First-principles data

Within r2SCAN+rVV10 with HSE06 band edges, interstitial Ba in Ba3TiS5 (I4/mcm) (remark: further charges may be stable) is found to have a luminescence band width at 300 K for capture of a hole by the defect with charge +1 of 0.38 eV. Within r2SCAN+rVV10 with HSE06 band edges, Sb-site Te in monoclinic antimony trisulfide (Sb<sub>2</sub>S<sub>3</sub>) (No. 12) (atomic position 4i: 0.13, 0, 0.49) is found to have a luminescence band width at 300 K for capture of a hole by the defect with charge -1 of 0.33 eV. Antisite Ga on the S sublattice in orthorhombic gallium(III) sulfide (Ga<sub>2</sub>S<sub>3</sub>) (No. 44) (Wyckoff 4d, x = 0, y = 0.33, z = 0.24) was studied in r2SCAN with HSE06 band edges (remark: further charges may be stable), where its luminescence band width at 300 K for capture of a hole by the defect with charge 0 equals 0.41 eV. Within r2SCAN with HSE06 band edges, a Se self-interstitial in orthorhombic mercury beryllium selenide HgBeSe<sub>2</sub> (No. 33) is found to have a FWHM at 300 K of the luminescence from electron capture by a centre of charge +1 of 0.34 eV. Antisite Sb on the Mg sublattice in wurtzite-derived Mg<sub>2</sub>N<sub>3</sub>Sb (No. 36) was studied in r2SCAN with HSE06 band edges (remark: further charges may be stable), where its luminescence band width at 300 K for capture of a hole by the defect with charge +2 equals 0.48 eV. Within DD-RSH-CAM, a Ca self-interstitial in double perovskite tricalcium tungstate (remark: further charges may be stable) is found to have a luminescence band width at 300 K for capture of a hole by the defect with charge +1 of 0.75 eV. Within r2SCAN with HSE06 band edges, C on O's site in scheelite-type CaMoO4 (I41/a) (remark: further charges may be stable) is found to have a FWHM at 300 K of the luminescence from electron capture by a centre of charge +4 of 0.62 eV. Interstitial Bi in BaMg2Bi2 (P-3m1) was studied in r2SCAN+rVV10 with HSE06 band edges (remark: further charges may be stable), where its luminescence band width at 300 K for capture of a hole by the defect with charge 0 equals 0.26 eV. Er-site Mg in elpasolite Cl<sub>6</sub>Cs<sub>2</sub>ErNa was studied in r2SCAN+rVV10 with HSE06 band edges (remark: further charges may be stable), where its FWHM at 300 K of the luminescence from electron capture by a centre of charge 0 equals 0.75 eV. Within r2SCAN+rVV10 with HSE06 band edges, S-site As in monoclinic zirconium trisulfide (ZrS<sub>3</sub>) (No. 11) (at (0.03, 0.25, 0.83) on a 2e lattice site) is found to have a luminescence band width at 300 K for capture of a hole by the defect with charge -1 of 0.29 eV. Within DD-RSH-CAM, Zn at an interstitial site in alpha-silicon nitride (No. 159) is found to have a FWHM at 300 K of the luminescence from electron capture by a centre of charge +2 of 0.68 eV. Within HSE, Zr-site Mo in orthorhombic zirconia (ZrO<sub>2</sub>) (No. 29) is found to have a FWHM at 300 K of the luminescence from electron capture by a centre of charge +1 of 0.70 eV.